First-principles data

HSE06 run on Ir2Rh [Immm], (001) face, film thickness 4.0 Å (remark: doubtful: it includes the strain energy of another functional's geometry) finished: surface energy per unit area = 3.30 J/m2
HSE06 run on Zn2Cr3O8 [C2/m], (100) face, film thickness 9.5 Å (remark: doubtful: it includes the strain energy of another functional's geometry) finished: surface energy per unit area = 0.38 J/m2
HSE06 run on HfNiAuAl [P-3m1], (10-10) face, film thickness 3.7 Å (remark: doubtful: it includes the strain energy of another functional's geometry) finished: surface energy per unit area = 2.20 J/m2
MACE-MPA-0 (machine-learned potential) run on Sc5Co4Sn [P4/mmm], (110) face, film thickness 8.7 Å finished: surface energy per unit area = 1.34 J/m2
LDA run on stishovite (SiO2) [P42/mnm], (100) surface, 6.3 Å film (remark: doubtful: it includes the strain energy of another functional's geometry) finished: surface energy per unit area = 1.66 J/m2 [experiment: SiO2 (amorphous): mean surface energy = 0.259 J/m² (296 K, surface in air, HF solution calorimetry)]
PET-OMat-S (machine-learned potential) run on Fe7Si [I4/mmm], (100) face, film thickness 5.9 Å finished: surface energy per unit area = 2.40 J/m2
LDA run on BaMnP2S8 [P-3], (11-20) face, film thickness 8.7 Å (remark: doubtful: it includes the strain energy of another functional's geometry) finished: surface energy per unit area = 0.70 J/m2
PET-MAD-S 1.6 (machine-learned potential) run on CsLiTlBi [R3m], (11-20) face, film thickness 9.8 Å finished: surface energy per unit area = 0.34 J/m2
LDA run on MgTiZn [P4/nmm], (100) face, film thickness 7.9 Å (remark: doubtful: it includes the strain energy of another functional's geometry) finished: surface energy per unit area = 1.51 J/m2
PBEsol run on MgSbSe2Br [C2/m], (110) face, film thickness 11.3 Å finished: surface energy per unit area = 0.32 J/m2
PET-MAD-S 1.6+D3(BJ) (machine-learned potential) run on Li2SrSnSe4 [I-42m], (100) face, film thickness 10.5 Å finished: surface energy per unit area = 0.47 J/m2
HSE06 run on ordered Zr0.4Ti0.6N [Immm], (010) face, film thickness 8.8 Å (remark: doubtful: it includes the strain energy of another functional's geometry) finished: surface energy per unit area = 1.46 J/m2